Simulation summary

Within HSE06, Sb on Cd's site in wurtzite CdSe [P63mc] (remark: a further charge may be stable; a charge may not be stable) is found to have a highest stable charge state of 2 e.
Within r2SCAN with HSE06 band edges, oxygen at an interstitial site in anosovite-type Ta₃N₅ (remark: a further charge may be stable; a lower state may be missing) is found to have a highest stable charge state of 0.00 e and a q_min (lowest stable charge state) of -2 e.